First-principles data

1. BiCs$_4$AsO$_5$ [Cm]: DD-RSH-CAM calculated min. direct gap 4.957 eV, median energy of optical transitions 11.11 eV
2. ScB$_3$N$_4$ [Amm2]: HSE calculated min. direct gap 3.725 eV
3. Al$_3$Ga$_3$InAs$_7$ [R3m]: GGA-PBEsol calculated min. direct gap 0.354 eV
4. In$_2$Sc$_3$N$_5$ [Immm], -1.5% biaxial strain in the (100) plane: HSEsol calculated min. direct gap 2.235 eV